{"compound": "Pb2 S1 Te2 Zn1", "space_group": "No. 156", "method": "GGA-PBE", "remark": "without LO-TO splitting", "highest zone-center phonon [cm⁻¹]": 218}